DFT results

compound, symmetry, functional, average volume per atom [Å³ per atom]
HgSnCl₆, R-3, r2SCAN+D3(BJ), 25